Calculated properties

| Crystal | Case | Theory | Remark | Result |
|---|---|---|---|---|
| isolated slab with 8 metal-atom layers built from bulk ferroelectric Pca21 Hf0.5Zr0.5O2 in the (011) orientation | polar axis c, Hf and Zr in alternate planes, with 2 H2O taken up on each face and 1 × (H⁺ taken off on the positive face and H⁺ added on the negative face) per 37 Å² cell | LDA on r²SCAN+rVV10 geometries | not checked against measurements; the bare film is only metastable | ΔE_ads per cell for H2O on the clean film (negative for exothermic adsorption) -8.015 eV |
| a free-standing (101) film of 8 cation layers cut from polar orthorhombic (Pca21) HfO2 | polar axis c, with 1 NH3 taken up on each face per 36 Å² cell | one-shot HSE06 on r²SCAN+rVV10 orbitals and geometries | not checked against measurements; includes the effect of the field from its faces' net charge; the bare film is only metastable; it may have no barrier to the lower form; only metastable | integral adsorption energy per NH3, starting from the uncovered film (negative for exothermic uptake) -1.677 eV |